At the B2GP-PLYP-D3(BJ)//ωB97X-D3(BJ) level, the gas-phase dissociative electron attachment e⁻ + ZnMe(OEt) → Zn(OEt) + CH3⁻ (remark: not checked against measurements) shows a 0 K thermochemical limit for the reaction of 3.19 eV.
According to r2SCAN-D4//ωB97X-D3(BJ), the gas-phase reaction e + CFClI2 → CClI2 + F⁺ + 2e has a 0 K thermochemical limit for the reaction of 21.72 eV.
According to ωB97M-V//ωB97X-D3(BJ), the gas-phase dissociative electron attachment e⁻ + InMe2(CH2SiMe3) → InMe(CH2SiMe3)⁻ + CH3 (remark: not checked against measurements) has a 0 K thermochemical limit for the reaction of 1.28 eV.
According to CCSD(T)//ωB97X-D3(BJ), the gas-phase reaction e + SnH2(SiH3) → SnH(SiH3) + H⁺ + 2e (remark: not checked against measurements) has a 0 K thermochemical limit for the reaction of 15.73 eV.
According to PBE0-D3(BJ)//ωB97X-D3(BJ), the gas-phase ion-pair formation e⁻ + AlH3(PMe3) → AlH3⁻ + PMe3⁺ + e⁻ (remark: not checked against measurements) has a 0 K thermochemical limit for the reaction of 8.33 eV.
According to CCSD(T)//ωB97X-D3(BJ), the gas-phase dissociative ionization e⁻ + AlMe(SH) → Al(SH) + CH3⁺ + 2 e⁻ (remark: not checked against measurements) has a 0 K thermochemical limit for the reaction of 11.47 eV.
At the CCSD(T)//ωB97X-D3(BJ) level, the polar dissociation of an isolated ZrHF3 molecule to ZrHF2⁺ and F⁻ by electron impact (remark: not checked against measurements) shows a 0 K thermochemical limit for the reaction of 11.26 eV.
According to r2SCAN-D4//ωB97X-D3(BJ), the gas-phase dissociative ionization e⁻ + Hf(vinyl)Cl3 → HfCl3⁺ + C2H3 + 2 e⁻ (remark: not checked against measurements) has a 0 K thermochemical limit for the reaction of 11.31 eV.
At the CCSD(T)//ωB97X-D3(BJ) level, the gas-phase reaction e + SeOBr2 → SeBr2 + O⁺ + 2e (remark: not checked against measurements) shows a 0 K thermochemical limit for the reaction of 17.04 eV.
According to PBE0-D3(BJ)//ωB97X-D3(BJ), the polar dissociation of an isolated MoF3Cl2 molecule to MoF2Cl2⁺ and F⁻ by electron impact (remark: not checked against measurements) has a 0 K thermochemical limit for the reaction of 9.43 eV.
According to r2SCAN-D4//ωB97X-D3(BJ), the gas-phase ion-pair formation e⁻ + HfMeF3 → HfMeF2⁺ + F⁻ + e⁻ (remark: not checked against measurements) has a 0 K thermochemical limit for the reaction of 11.09 eV.
According to CCSD(T)//ωB97X-D3(BJ), the polar dissociation of an isolated CF3CH2OH molecule to CF3⁻ and CH2OH⁺ by electron impact (parent molecule: 2,2,2-trifluoroethanol) (remark: not checked against measurements) has a 0 K thermochemical limit for the reaction of 9.85 eV.
According to PBE0-D3(BJ)//ωB97X-D3(BJ), the gas-phase dissociative electron attachment e⁻ + CS → C + S⁻ (remark: not checked against measurements) has a 0 K thermochemical limit for the reaction of 5.14 eV.
According to r2SCAN-D4//ωB97X-D3(BJ), the gas-phase dissociative ionization e⁻ + Mo(EtCp)(NO) → Mo(EtCp) + NO⁺ + 2 e⁻ (remark: not checked against measurements; a ground state's spin is unsure) has a 0 K thermochemical limit for the reaction of 13.44 eV.
At the ωB97M-V//ωB97X-D3(BJ) level, the gas-phase ion-pair formation e⁻ + Ru(dmbd) → Ru⁻ + dmbd⁺ + e⁻ (dmbd: 2,3-dimethylbutadiene) (remark: not checked against measurements; unsure, as CCSD(T) disagrees; an atom's spin-orbit lowering may be too small) shows a 0 K thermochemical limit for the reaction of 9.79 eV.
According to r2SCAN-D4//ωB97X-D3(BJ), the gas-phase dissociative ionization e⁻ + nPrCOOH → CH3CH2CHC(O)OH⁺ (rearranged) + H + 2 e⁻ (parent molecule: butyric acid) has a 0 K thermochemical limit for the reaction of 10.44 eV.
According to CCSD(T)//ωB97X-D3(BJ), the gas-phase dissociative ionization e⁻ + SeH(iPr) → Se(iPr) + H⁺ + 2 e⁻ (remark: not checked against measurements) has a 0 K thermochemical limit for the reaction of 16.83 eV.
At the r2SCAN-D4//ωB97X-D3(BJ) level, dissociative electron attachment to gas-phase SiCl2(OH)2 yielding Cl⁻ and SiCl(OH)2 (remark: not checked against measurements) shows a 0 K thermochemical limit for the reaction of 1.22 eV.
At the ωB97M-V//ωB97X-D3(BJ) level, dissociative electron ionisation of an isolated SnO(OH) molecule into Sn(OH)⁺, atomic oxygen and 2 outgoing electrons (remark: not checked against measurements) shows a 0 K thermochemical limit for the reaction of 10.22 eV.
According to r2SCAN-D4//ωB97X-D3(BJ), the gas-phase dissociative ionization e⁻ + CuMe → Cu + CH3⁺ + 2 e⁻ (remark: not checked against measurements) has a 0 K thermochemical limit for the reaction of 12.58 eV.
At the B2GP-PLYP-D3(BJ)//ωB97X-D3(BJ) level, the gas-phase ion-pair formation e⁻ + CuCp(PMe3) → Cu(PMe3)⁺ + Cp⁻ + e⁻ (remark: not checked against measurements) shows a 0 K thermochemical limit for the reaction of 7.15 eV.
At the PBE0-D3(BJ)//ωB97X-D3(BJ) level, the gas-phase ion-pair formation e⁻ + Si(nPr)Cl2 → SiCl2⁻ + nPr⁺ (rearranged) + e⁻ (remark: not checked against measurements) shows a 0 K thermochemical limit for the reaction of 7.93 eV.
At the PBE0-D3(BJ)//ωB97X-D3(BJ) level, dissociative electron attachment to gas-phase SnH3(CF3) yielding H⁻ and SnH2(CF3) (remark: not checked against measurements) shows a 0 K thermochemical limit for the reaction of 2.52 eV.
At the ωB97M-V//ωB97X-D3(BJ) level, the gas-phase ion-pair formation e⁻ + Bi(vinyl)3 → Bi(vinyl)2⁺ + C2H3⁻ + e⁻ (remark: not checked against measurements) shows a 0 K thermochemical limit for the reaction of 8.69 eV.
According to PBE0-D3(BJ)//ωB97X-D3(BJ), the gas-phase dissociative ionization e⁻ + CH3C≡CH → C2H⁺ + CH3 + 2 e⁻ (parent molecule: propyne) has a 0 K thermochemical limit for the reaction of 16.90 eV.
According to B2GP-PLYP-D3(BJ)//ωB97X-D3(BJ), dissociative electron attachment to gas-phase Fe(allyl) yielding allyl⁻ and Fe (remark: not checked against measurements; a ground state's spin is unsure) has a 0 K thermochemical limit for the reaction of 0.65 eV.
According to PBE0-D3(BJ)//ωB97X-D3(BJ), the gas-phase dissociative ionization e⁻ + SnCl2(py) → SnCl(py)⁺ + Cl + 2 e⁻ (py: pyridine) (remark: not checked against measurements) has a 0 K thermochemical limit for the reaction of 9.80 eV.
According to r2SCAN-D4//ωB97X-D3(BJ), the gas-phase ion-pair formation e⁻ + NCl2Br → NClBr⁺ + Cl⁻ + e⁻ (remark: not checked against measurements) has a 0 K thermochemical limit for the reaction of 7.60 eV.
At the r2SCAN-D4//ωB97X-D3(BJ) level, the gas-phase dissociative ionization e⁻ + CMe4 → CH2tBu + H⁺ + 2 e⁻ (parent molecule: neopentane) shows a 0 K thermochemical limit for the reaction of 17.73 eV.
At the PBE0-D3(BJ)//ωB97X-D3(BJ) level, the gas-phase ion-pair formation e⁻ + InMe2(NEt2) → InMe2⁻ + NEt2⁺ (rearranged) + e⁻ (remark: not checked against measurements) shows a 0 K thermochemical limit for the reaction of 6.51 eV.
At the B2GP-PLYP-D3(BJ)//ωB97X-D3(BJ) level, the gas-phase ion-pair formation e⁻ + InHMe → InH⁺ + CH3⁻ + e⁻ (remark: not checked against measurements) shows a 0 K thermochemical limit for the reaction of 9.05 eV.
According to PBE0-D3(BJ)//ωB97X-D3(BJ), the gas-phase dissociative electron attachment e⁻ + SiHFClBr → SiHClBr + F⁻ (remark: not checked against measurements) has a 0 K thermochemical limit for the reaction of 3.08 eV.